Calculated properties

formula & symmetry & case & theory & average nearest-neighbor outward relaxation at the defect site [Å] & largest atomic shift in the host crystal [Å] \\
\hline
CdZnSn2As4 & I-4 & neutral Sn-on-As antisite, 40-atom cell & r²SCAN & 0.127 & 0.238 \\
intermetallic Zr3Pd5 & P4/mmm, No. 123 & neutral Pd vacancy (V_Pd) (site 1 of 3), 32-atom cell & r²SCAN & -0.028 & 0.033 \\
TiPdGe & F-43m & neutral Ge-on-Ti antisite, 24-atom cell & r²SCAN & -0.015 & 0.043 \\
intermetallic TiAu2Sn & P4/mmm, No. 123 & neutral Sn-on-Au antisite (Sn_Au), 32-atom cell & r²SCAN & 0.035 & 0.150 \\
Hf3Se4Te2 & C2/m, No. 12 & neutral Hf vacancy (V_Hf) (next to 6 Se), 27-atom cell & r2SCAN+D3(BJ) & 0.077 & 0.126 \\
Ga7As5Sb2 & P1, No. 1 & neutral Ga-on-Sb antisite (Ga_Sb) (site 1 of 2), 28-atom cell & r²SCAN & -0.144 & 0.174 \\
PdGeTe & P2_13, No. 198 & neutral Te-on-Ge antisite (Te_Ge), 24-atom cell & r²SCAN & 0.097 & 0.138 \\
La3Sb2S & P-3m1, No. 164 & neutral S-on-Sb antisite (S_Sb), 24-atom cell & r²SCAN & -0.095 & 0.110 \\
Au6In2Sn & C2/m & neutral In vacancy, 27-atom cell & GGA-PBEsol & -0.242 & 0.567 \\
titanium tantalum niobium nitride Ti3Ta2Nb2N7 & Cm, No. 8 & neutral Ti vacancy (V_Ti) (site 1 of 3), 42-atom cell & r²SCAN & 0.149 & 0.186 \\
Y8ZnP3Te4 & R-3m & neutral Te vacancy (site 1 of 2), 32-atom cell & r²SCAN & -0.042 & 0.065 \\
aluminium sulphide & C2/m, No. 12 & neutral S vacancy (V_S) (site 2 of 3), 60-atom cell & r²SCAN & -0.119 & 0.568 \\